Calculated properties

According to r2SCANh, MgCdSeTe [R3m] (at 3 GPa) has a computed band gap Eg of 2.13 eV.
According to AM05, orthorhombic ScSi [Cmcm] (using the YSi cell parameters) has a computed band gap Eg of 0.00 eV.
At the HSE level, hexagonal Ta₄AuC₂S [P6̄m2] shows a computed band gap Eg of 0.00 eV.
According to TPSS, cubic Bi₃GaO [Pm3̄m] has a computed band gap Eg of 0.00 eV.
According to HSE, orthorhombic ScGeSe₃ [Cmc2₁] has a computed band gap Eg of 0.00 eV.
According to HSE, NbRu3 [P63/mmc] (on the lattice of VRu3) has a computed band gap Eg of 0.00 eV. As measured, unstrained NbRu3 (phase not stated) has a band gap of 0 eV (a metal, no gap).
At the evGW@r2SCAN level, trigonal CsSnTlCl₆ [P312] shows a computed band gap Eg of 4.14 eV.
According to HSE, tetragonal IrCu [P4/nmm] (using the AgCu cell parameters) has a computed band gap Eg of 0.00 eV.
According to r2SCAN0, monoclinic ordered PbSnSeTe₀.₅S₀.₅ [Cm] (ε_[010] = -0.8%, uniaxial) has a computed band gap Eg of 1.39 eV.
At the HSE level, LaYTl2S4 [P2/m] shows a computed band gap Eg of 2.25 eV.
At the OFR2 level, rhombohedral GeC [R3̄m] ((101̄0) plane strained biaxially by -1.5%) shows a computed band gap Eg of 0.52 eV.
At the HSE level, tetragonal CdSiN₂ [I4̄2d] (pressurized to 15 GPa) shows a computed band gap Eg of 3.44 eV.